Calculated properties

Calculations on the reaction Al(CH3)3* → Al(CH3)2* + CH3* on Al-terminated RuAl(100) precovered with 1.9 dmbd per nm² (1.61 nm² cell, dmbd: 2,3-dimethylbutadiene) with harmonic transition-state theory on optB88-vdW//rev-vdW-DF2 (remark: the same calculation in rev-vdW-DF2 missed its lab check on clean surfaces' barriers; the program warned about an electronic state) yield a log10 of the reverse reaction rate per site in s⁻¹ at unit coverages and 300 °C of 2.2.
With r²SCAN+rVV10, we obtain for wurtzite AlN alloyed with Ca and Hf at 8.33% and 8.33% of the cation sites, respectively ((0001) epitaxial film, -2% biaxial strain, alloy modeled by one Al₄₀Ca₄Hf₄N₄₈ SQS, polarization reversal of 48 formula units along the lowest path found without constraints) a transition-state cell volume normalized per cation site of 22.16 Å^3, a transition-state c/a ratio of 1.655 and a calculated bandgap energy (at the transition state) of 3.2 eV.
With PBEsol on HSE06 geometries, we obtain for the (F(C)–Si(C)) defect complex in 4H-SiC (4H polytype, charge 0, spin 1/2, on the quasi-cubic site of C and the quasi-cubic site of C, about C1 symmetry, nucleus: Si with 4 Si at 2.17 to 2.21 Å, part of the defect, 3.51 Å from the atom with the most spin) a spin density integrated over the atom's Voronoi cell of 0.016 electrons.
Calculations on the splitting of adsorbed WOCl₄ into adsorbed WCl₄ and one O adatom on the Si-terminated (112) face of tetragonal WSi₂ precovered with oxygen at an areal density of 12.1 atoms/nm² (slab cell with a surface area of 1.24 nm²) with r²SCAN+rVV10//rev-vdW-DF2 (remark: the same calculation in rev-vdW-DF2 missed its lab check on clean surfaces' barriers; the surface itself rearranges; it may split as it lands; the barrier may be far too high, as the path may not begin at the reactant's lowest pose; the layer rearranges into a higher form than its reference, and a lower one may exist; may include a further rebuilding of the surface) yield an activation energy (Ea) relative to the adsorbed reactant state of 1.79 eV.
Calculations on LiIr₃ (space group Imm2) with r²SCAN with spin–orbit coupling + Boltzmann transport (remark: the same calculation in r2SCAN missed its lab check) yield an a-axis phonon-limited resistivity at 673 K of 25.8 μΩ cm, a phonon-limited electrical resistivity along b at 673 K of 69.1 μΩ cm, a ρc(673 K), phonon-limited of 53.2 μΩ cm and a phonon-limited electrical resistivity at 673 K, averaged over directions of 41.6 μΩ cm.
With r²SCAN+rVV10, we obtain for the reaction O-H* + CrCp2 → O-Cr(C5H5)* + CpH (first ligand exchange) on α-cristobalite SiO₂(101) with single silanols (one OH per surface Si) at 4.9 per nm² (in-plane supercell area 1.63 nm²) (remark: this method missed its lab check on barriers; a spin crossing wasn't calculated) an activation barrier from the adsorbed state of 1.06 eV, a TS energy vs. separated reactants of 0.31 eV and a reverse reaction barrier relative to the adsorbed product state of 0.85 eV.
With RPBE//rev-vdW-DF2, we obtain for H₂O* dissociation to OH* + H* on PF₃/Mo(110) with 3.6 PF₃ species/nm² (slab cell with a surface area of 1.12 nm²) an activation energy (Ea) relative to the adsorbed reactant state of 0.32 eV, an Ea of the reverse step, with the products adsorbed apart as the reference of 1.47 eV and a transition-state energy relative to that on the clean surface, both referenced to the gas phase of -0.46 eV.
With HSE06, we obtain for the Si vacancy near the interface of a SiO₂ layer on 4H-SiC(112̄0) (0.7 Å into 4H-SiC from interface 1, site bonded to 3 C + 1 O) (remark: one site in one model; the defect moves or rebonds away from this site) a spin-only total magnetic moment of the supercell, charge state 0 of 0.00 μ_B and a shortest C-C distance across the vacancy in charge state 0 of 1.54 Å.
With PBEsol ΔSCF on r²SCAN+rVV10 geometries, we obtain for an N atom (in C8H19N2OW; bonded to C and W, and to Hf of the surface) of the adsorbed product of the step O-W(NtBu)2(NMe2)* + H2O → O-W(NtBu)2(OH)* + HNMe2 (earlier: W(NtBu)2(NMe2)2 binds at O-H and loses NMe2 as HNMe2) on surface-hydroxylated m-HfO₂(1̄11) (2.3 OH_t and 2.3 OH_br per nm²) (adsorbate coverage of 0.76 per nm²) (remark: not checked against measurements; the product may have lower forms) a core-level N 1s binding-energy shift (relative to N bonded to C and W in gaseous W(NtBu)2(NMe2)2) of 0.15 eV.
With rev-vdW-DF2, we obtain for the surface reaction Si₃H₈(ad) → SiH₃SiH₂(ad) + SiH₃(ad) on Si-terminated TaSi₂(101̄2) after deposition of 11.8 Si atoms/nm² (slab cell with a surface area of 1.53 nm²) a stretched Si–Si distance of the dissociating bond in the transition state of 2.59 Å, an abs(ν_imag) at the TS, rigid slab of 156 cm-1, a net charge on the adsorbate at the saddle point (Bader partitioning) of 0.01 e and a zero-point energy correction to the forward activation energy of -0.03 eV.
With GGA-PBEsol, we obtain for the band of the twist of CH2 bonded to C and N (mixed with the wag of CH2 bonded to C and N; 3 modes per cell) at the reacting site after the step N-H* + Hf(NEtMe)4 → N-Hf(NEtMe)3* + HNEtMe on Si(100)-(2×1), with one NH2 and one H on each dimer, and every NH2 on the same side of the row (1.2 nm² cell) (remark: the product may have lower forms) an intensity-weighted band center in the harmonic approximation of 1272 cm-1.
Calculations on the (Ge(La)–Si(La)) defect complex in hexagonal La₂O₃ (charge 0, C1 but nearly Cs symmetry, local vibrational mode: the 3rd highest of 4 found about its light atoms, mainly a stretch of O-Si) with PBEsol at r²SCAN's lattice (remark: its lab check passed, but had no case like this) yield a harmonic vibrational frequency of 792 cm-1.
With HSE06 on r²SCAN geometries, we obtain for a Zn atom (bonded to 4 O; to 5 O without the defect; 2.49 Å from the defect) at an O vacancy holding two H (charge +2; as one H on metal and a hydroxyl; the missing O was bonded to 3 In and 1 Zn; nearest metals In at 2.2 Å, In at 2.4 Å, Zn at 2.5 Å, In at 3.1 Å and In at 3.2 Å) in amorphous In-Ga-Zn oxide (In:Ga:Zn = 1:3:6) (remark: such values missed their lab check; a learned potential made the glass) a ⁶⁷Zn C_Q of 22.1 MHz.
With r²SCAN, we obtain for an O atom (bonded to 3 Ga at 1.83 to 1.91 Å) (the 3rd highest in coupling of 5 such) in amorphous Ga2O3 (defect-free, quenched sample 5) (remark: such values missed their lab check; a learned potential made the glass) a C_Q (e²qQ/h) of ¹⁷O of 6.02 MHz and an asymmetry ηQ of the quadrupole coupling tensor of 0.27.
With BEEF-vdW on rev-vdW-DF2 geometries, we obtain for an ordered monolayer of the carboxylic acid C7H5F9O2 (R-COOH → RCOO* + H*, R = 1H,1H,2H,2H-perfluorohexyl, H* on a surface anion) on clean AlN(101̄0) surface (1-molecule cell, 2.16 molecules/nm²) (remark: this kind of calculation missed its lab check; such changes were mostly too negative) a coating-induced vacuum level shift without band bending of -0.16 eV.
With HSE06 on r²SCAN geometries, we obtain for an O atom (bonded to 3 Ga; 3.42 Å from the defect) at an O vacancy (charge +2; the missing O was bonded to 3 Ga; nearest metals Ga at 2.1 Å, Ga at 2.6 Å, Ga at 2.7 Å, Ga at 2.9 Å and Ga at 3.8 Å) in non-crystalline Ga-Zn oxide of metal composition Ga:Zn = 5:1 (remark: such values missed their lab check; a learned potential made the glass; includes a lasting rearrangement of the glass) a C_Q (e²qQ/h) of ¹⁷O of 7.01 MHz.
Calculations on an N atom (in C6H18N3Ti; bonded to 2 C and Ti; one of 3 alike) of the adsorbed product of the step Ge-H* + Ti(NMe2)4 → Ge-Ti(NMe2)3* + HNMe2 on H–Ge(100)(2×1) with one Ge–H bond per dimer atom (adsorbate coverage of 0.78 per nm²) with r²SCAN ΔSCF on r²SCAN+rVV10 geometries (remark: not checked against measurements; the product may have lower forms) yield a ΔBE(N 1s) vs. N bonded to 2 C and Ti in Ti(NMe2)4(g) of 0.07 eV, an initial-state part of the N 1s shift (relative to N bonded to 2 C and Ti in gaseous Ti(NMe2)4) of 1.42 eV and a final-state (screening) part of the N 1s shift (relative to N bonded to 2 C and Ti in gaseous Ti(NMe2)4) of -1.35 eV.
With ωB97M-V//ωB97X-D3(BJ), we obtain for the reactant complex of the gas-phase protolysis WO(CH3O)3Cl + CH3OH → WO(CH3O)4 + HCl (singlet) (remark: not checked against measurements) a ΔH_298 with respect to the isolated reactants of -65.5 kJ mol⁻¹.
With ωB97M-V/SMD//B3LYP-D4, we obtain for Si-N bond breaking by acid hydrolysis (H₃O⁺ in water, Si3N4 cluster model Si(NH₂)₂(OH)-NHSiH₃) (6 extra explicit H2O, [etchant] = 1 M, associative pathway) (remark: this method missed its lab check) a ΔG for forming the fourth intermediate, an adduct, from the isolated reactants at 25 °C of -18.9 kJ mol⁻¹, a free energy ΔG at 25 °C of transition state 5 (transfer of hydrogen) relative to the free reactants of -3.2 kJ mol⁻¹, a ΔG of the fifth intermediate (adduct) vs. separated reactants at 25 °C of -22.8 kJ mol⁻¹, a G_rel of the 6th TS (Si–N bond scission, T = 25 °C, zero at separated reactants) of -9.5 kJ mol⁻¹ and a relative Gibbs energy of the post-reaction complex (25 °C, separated reactants as zero) of -106.1 kJ mol⁻¹.
Calculations on the reaction N-H* + AlMe3 → N-AlMe2* + CH4 (first ligand exchange) on TiN(111), with a full layer of NH in the places of the next N (0.93 nm² cell) with RPBE//r²SCAN+rVV10 (remark: r2SCAN+rVV10 missed its lab check on barriers) yield an activation barrier from the adsorbed state of 0.77 eV, a TS energy vs. separated reactants of 1.03 eV, a reverse reaction barrier relative to the adsorbed product state of 1.98 eV and an overall activation energy, largest rise from any state to a later one, with desorption included of 1.03 eV.
With r²SCAN, we obtain for Nb diffusion via vacancies in Ti₂AlC (space group P6₃/mmc) (on the Al sublattice, in a pair with one Al vacancy) (remark: not checked against measurements) a solute–vacancy binding energy (positive = attractive) of 0.07 eV.
With HSE06, we obtain for the (La(Al)–Oᵢ) defect complex in α-Al₂O₃ (charge +1, spin 1/2, about C1 symmetry, nucleus: O with 1 O at 1.32 Å, 1 Al at 1.78 Å and 1 La at 2.56 Å, part of the defect and with the most spin) an a_iso(¹⁷O) of -39.6 MHz, an axial component of the ¹⁷O hyperfine tensor, (A∥ − A_iso)/2 of -92.3 MHz, a nuclear quadrupole coupling constant of ¹⁷O of 15.0 MHz, an asymmetry of the EFG tensor of 0.83, a spin density integrated over the atom's Voronoi cell of 0.500 electrons and an atomic s spin population ρs (PAW sphere) of 0.008 electrons.
Calculations on the reaction SiH2Cl2 → SiH2Cl* + Cl* (dissociative adsorption) on uncovered Ta(110) surface (in-plane supercell area 1.23 nm²) with r²SCAN+rVV10 (remark: not checked against measurements; other bonds change too) yield an energy change on going from the separated reactants to the product of -6.51 eV.
With rev-vdW-DF2, we obtain for an ordered monolayer of C6H6O (R-OH → RO* + H*, R = phenyl, H* on a surface anion) on bare tetragonal SrTiO3(001), TiO2-ended (1-molecule cell, 3.3 molecules/nm²) (remark: this kind of calculation missed its lab check; such tilts were far too large) a chain tilt θt away from the perpendicular to the surface of 60 deg.